| compound | symmetry | system | theory | volume [Å³/atom] |
|---|---|---|---|---|
| tetragonal ordered Sn$_{0.5}$Ge$_{0.5}$O | P4/nmm | -0.8% (001) biaxial strain | DFT (LDA) | 14.5 |
| tetragonal ZrWO$_5$ | I4mm | - | MACE-MPA-0 (machine-learned potential) | 20.1 |